Simulation summary

r2SCAN+rVV10 gives tetragonal perovskite BaPbO3 (-1% (100) biaxial strain) an elastic strain energy of 2.206 meV per atom and a mean biaxial stress (tension positive) of -2.316 GPa.